Relaxed structures from a DFT study of one impact of a neutral 35 eV Ar atom on a rearranged form of amorphous Al2O3 with F; incident along the normal, aimed at a point 0.1 Å from the highest atom, on a line that passes 0.07 Å from F 1.3 Å above the top and 0.98 Å from Al at the top

They can include metastable forms, forms that only their symmetry keeps from distorting, and reference structures, such as a clean host or a free molecule. Many lattices were held, and may come from another functional. Learned potentials proposed many of the starting structures, and made any amorphous part.

A slab after an impact (72 Al, 16 F, 12 H and 106 O atoms), relaxed in r2SCAN with the first 60 atoms held:
206
Lattice="10.2898 10.699 0 -10.437 10.699 0 0 0 25.4" pbc="T T F"
H 0.559 4.656 2
H 0.485 15.355 2
H -0.83 11.412 2.198
H 9.533 11.412 2.198
H -4.731 10.403 2.731
H 5.632 10.403 2.731
O 0.467 5.129 2.829
O -0.616 10.666 2.761
O 9.748 10.666 2.761
O 0.393 15.828 2.829
H -1.147 6.821 3.071
H -1.221 17.52 3.071
O -5.282 10.394 3.52
O 5.081 10.394 3.52
H -4.587 14.024 3.611
H 5.776 14.024 3.611
O -1.696 6.339 3.703
H -9.363 10.731 3.696
H 1 10.731 3.696
O -1.77 17.038 3.703
O -0.469 2.857 3.856
O -3.055 9.059 3.923
O 7.309 9.059 3.923
O -0.542 13.556 3.856
O -3.043 11.811 4.008
O 7.321 11.811 4.008
O -5.227 13.43 4.013
O 5.137 13.43 4.013
O 2.407 3.369 4.13
Al -0.915 4.684 4.081
Al 1.776 5.05 4.104
O 2.843 6.349 4.106
Al -1.723 10.293 4.097
Al 8.641 10.293 4.097
O 2.334 14.068 4.13
Al -0.988 15.383 4.081
Al 1.702 15.749 4.104
O 2.77 17.048 4.106
O -8.729 11.228 4.281
O 1.634 11.228 4.281
Al 1.059 2.227 4.485
Al 0.985 12.926 4.485
O -2.481 4.029 4.639
Al -4.743 11.76 4.626
Al 5.621 11.76 4.626
O -2.555 14.728 4.639
O -0.754 8.793 4.656
O -0.828 19.492 4.656
Al -1.891 2.212 4.85
Al -4.665 9.097 4.78
Al 5.698 9.097 4.78
Al -1.964 12.911 4.85
Al -2.292 7.673 4.858
Al -2.366 18.371 4.858
O -6.587 9.044 5.201
O 3.776 9.044 5.201
O 0.419 4.942 5.326
Al -6.573 13.875 5.336
Al 3.79 13.875 5.336
O 0.345 15.641 5.326
Al 3.146 7.397 5.419
O -1.028 11.422 5.439
O 9.359 11.425 5.417
Al 3.083 18.081 5.442
Al -7.419 10.637 5.484
Al 2.947 10.633 5.461
O -6.408 12.067 5.484
O 3.949 12.064 5.476
O -4.014 7.587 5.638
O 6.386 7.592 5.628
O -4.433 10.424 5.986
O 5.937 10.431 5.985
Al -0.046 8.289 6.147
Al -3.546 14.806 6.146
Al -0.096 18.998 6.133
O 0.889 2.328 6.234
Al -3.482 4.097 6.151
O 0.795 13.02 6.233
O -5.286 14.842 6.208
O 1.603 7.648 6.329
O 5.061 14.788 6.269
O -1.307 7.1 6.415
O -1.361 17.819 6.422
O 1.54 18.358 6.358
O 2.737 4.172 6.479
O 7.644 13.254 6.544
O 2.654 14.871 6.503
O -2.723 13.256 6.574
Al 0.992 4.023 6.735
O 4.143 6.693 6.682
Al 0.918 14.709 6.739
Al 0.286 0.645 6.757
O -6.3 6.695 6.793
Al 0.221 11.32 6.763
O 1.975 10.631 6.929
O -8.364 10.689 6.984
O -3.115 5.509 7.119
O -3.174 16.209 7.133
O -0.395 9.624 7.221
O -0.442 20.335 7.202
Al -4.519 6.838 7.329
Al 5.881 6.902 7.289
Al 3.976 5.005 7.505
Al 3.872 15.592 7.649
Al -1.483 5.897 7.681
Al -4.415 10.111 7.724
Al 5.981 10.22 7.74
Al -1.555 16.626 7.668
O -0.211 4.606 7.911
O -0.301 15.331 7.922
Al 1.953 7.286 8.039
Al -2.213 12.304 7.959
Al 8.177 12.506 8.047
Al 1.989 17.991 8.058
O -0.408 1.371 8.239
O -0.501 12.035 8.244
O -4.074 8.382 8.315
O 6.347 8.447 8.269
F -6.254 13.954 8.343
O -3.115 10.969 8.435
O 2.484 5.678 8.521
O 7.231 11.167 8.456
Al 2.617 10.452 8.648
F 3.897 14.007 8.615
O 2.379 16.364 8.627
O -5.166 5.715 8.705
O 5.199 5.757 8.662
O 0.293 7.504 8.705
Al -7.749 10.465 8.706
O -5.86 10.648 8.669
O 4.493 10.618 8.667
O 0.327 18.255 8.796
O -7.547 8.623 8.913
O 2.785 8.574 8.873
Al -0.337 9.196 8.895
Al -0.361 19.913 8.864
F -2.065 3.207 9.087
O 2.286 12.134 9.279
F -2.511 13.482 9.284
O -1.67 5.901 9.498
O -8.071 12.162 9.463
O -1.678 16.712 9.477
O -9.455 10.239 9.571
O 0.902 10.19 9.578
Al 0.519 1.245 9.786
Al -0.559 4.38 9.756
Al 0.54 11.917 9.793
Al -6.837 13.326 9.837
Al -0.412 15.351 9.767
Al 7.043 8.503 9.947
F 0.302 13.764 9.891
Al -3.344 8.414 9.998
O -1.544 8.59 10.05
O -1.593 19.36 10.012
F 0.579 3.046 10.065
Al 2.382 5.433 10.292
Al 3.263 13.328 10.257
Al 5.095 5.829 10.414
Al -0.351 7.051 10.411
Al -5.419 10.754 10.43
Al 4.879 10.775 10.44
Al 2.391 16.254 10.412
O 0.666 5.544 10.514
Al -5.288 5.693 10.485
Al -0.366 17.923 10.504
Al 2.881 8.362 10.647
O 3.475 4.151 10.664
O 6.519 6.982 10.704
Al -7.474 8.449 10.701
O 6.507 10.04 10.714
O -5.523 12.527 10.706
O 0.67 16.389 10.689
O -3.853 6.909 10.775
O -3.829 9.981 10.829
O 3.583 15.062 10.77
O -0.885 1.176 10.95
O 3.544 6.713 10.874
O -1.013 11.764 10.883
O 4.767 12.509 10.868
O 3.507 17.548 10.914
Al -1.887 13.276 10.961
Al -2.719 16.339 11.005
Al -2.651 5.539 11.086
F 1.179 7.988 11.141
O 3.668 9.772 11.132
O -6.721 9.897 11.14
O -1.554 14.932 11.141
O -4.226 15.273 11.214
O -1.485 4.146 11.309
O -4.118 4.503 11.279
F 1.097 18.847 11.282
Al 7.896 10.943 11.454
F 2.031 13.097 11.491
Al -2.471 10.88 11.621
Al -4.664 13.619 11.844
F -1.395 6.68 11.857
O -3.182 12.584 11.889
Al 5.793 13.553 11.926
F -1.502 17.433 11.857
Al -1.388 2.568 12.035
O 7.264 12.534 12.04
F 8.429 9.837 12.563
F -1.993 10.017 12.931
F -5.392 13.769 13.312
F -0.547 2.549 13.453
F 5.188 13.759 13.455
